Simulation summary

Q: What does DFT-r2SCAN give for CsCl-type LaIn (space group #221)?
A: The magnetic moment is 0.00 μB per atom.

Task: estimate the DFT-r2SCAN result for Mn2Ni5Ge (space group #55).
Answer: density 8.50 g/cm³, energy above competing phases -1 meV/atom, cohesive energy 4.47 eV/atom and states at Fermi level 0.37 per eV per atom